tetragonal Al2Cu2Hf2NiPd [P-4m2, tetragonal]
functional: r²SCAN
unscreened Drude plasma energy: 3.89 eV
lowest principal unscreened plasma frequency: 3.80 eV
ħω of the lowest plasmon: 15.75 eV
plasmonic FOM (−Re ε/Im ε) at 633 nm: 0.16
solar absorptivity of the opaque material: 48 %
daylight transmission at 10 nm thickness: 38 %

tetragonal CuPt9Zr2 [P4/mmm, tetragonal]
functional: r²SCAN
Re(ε) at 633 nm: 5.2
imaginary part of the dielectric function at 633 nm: 38